| Crystal | Space group | System | Theory | Result |
|---|---|---|---|---|
| Hf2Nb2C3 | R-3m | spin-orbit: if heavy | the bands' velocities (r²SCAN, with PBEsol's spin-orbit correction) | r2SCAN plasma energy including any spin-orbit correction 3.79 eV |
| Sr3MgTa2O9 | P-3m1, No. 164 | - | r²SCAN+rVV10 | crystal density 6.90 g cm⁻³; energy relative to competing phases 11 meV per atom; cohesion energy 6.70 eV per atom |
| chernovite (YAsO4) | - | - | strained cells' levels (r²SCAN, without spin-orbit coupling) | deformation potential constant E_1 for electrons 4.5 eV |
| KCu2NbSe4 | Ama2 | - | strained cells' stresses (r²SCAN) | AMSET input longitudinal modulus 37 GPa |
| SrMnSbF | P4/nmm, No. 129 | - | r2SCAN | net magnetization 0.00 Bohr magnetons per atom |
| CuCd2GaS4 | I-42m, No. 121 | temperature: 300, grain: 20, mass of: Ga, mass: 114.8 | Boltzmann equation in r²SCAN, with Ga's mass set to 114.8 | relative coherence contribution to the lattice thermal conductivity at 300 K (BTE, r2SCAN, one element's mass changed) 2.11 %; 4-phonon to total scattering rate ratio τ_4ph⁻¹/τ_tot⁻¹ for heat-carrying modes with one element's mass rescaled (phonon BTE, r2SCAN, 300 K) 17.9 %; phonon mean free path at 50% cumulative lattice thermal conductivity at 300 K (BTE, r2SCAN, one element's mass changed) 117.4 nm; lattice thermal conductivity along the a axis at 300 K from the Boltzmann transport equation in r2SCAN with the atomic mass of one element changed 6.07 W m-1 K-1; b-axis lattice thermal conductivity at 300 K (BTE, r2SCAN) with the atomic mass of one element changed 6.07 W m-1 K-1; r²SCAN Boltzmann transport lattice thermal conductivity κ_lat along c at 300 K with an artificial mass for one element 5.60 W m-1 K-1 |
| Ti4CNS2 | P-3m1, No. 164 | - | r²SCAN, with independent particles | extinction coefficient k of the film at 365 nm 1.65; real part of the film's complex refractive index at 365 nm 2.47 |
| YBiTe3 | R3m, No. 160 | - | Boltzmann equation in r²SCAN+rVV10 | relative coherence contribution to the lattice thermal conductivity at 300 K (BTE, r2SCAN) 1.93 %; ratio of κ_L in the most conductive direction to that in the least conductive at 300 K (Boltzmann transport, r²SCAN) 3.04; lattice thermal conductivity along the least conductive direction at 300 K (dispersion-corrected r2SCAN) 0.945 W m-1 K-1; mean fractional phonon linewidth ⟨Γ/ω⟩ at T = 300 K from vdW-corrected r²SCAN 1.5 %; κ_l,avg (300 K, phonon BTE, r2SCAN) 2.23 W m-1 K-1 |
| Y4IrAg | F-43m | - | r2SCAN | G 25 GPa; Young's modulus E 66 GPa |
| Rb2WO4 | C2/m, No. 12 | - | HSE06 | calculated band-gap energy 6.17 eV |
| CaBeTe2 | Fdd2, No. 43 | - | r2SCAN | crystal density 4.47 g cm⁻³; cohesion energy 3.64 eV per atom |
| half-Heusler HfPdSn | F-43m, No. 216 | - | AMSET without the carriers' screening of phonons (r²SCAN's bands fitted to HSE06's, with spin-orbit coupling) | AMSET-calculated hole mobility μ_h at 600 K 61 cm²/(V s); p-type PF_max (AMSET, 600 K) 75.8 μW/(cm K²); AMSET-predicted Seebeck coefficient α at n_h = 10¹⁹ cm⁻³ and T = 600 K 464 uV/K; figure of merit zT at 600 K and optimal hole doping, using an assumed value of κ_l 1.77; second-best-axis μ_p at 600 K computed with AMSET 61 cm²/(V s); polar optical phonon scattering rate of holes in the pure crystal at 600 K 37.5 per ps |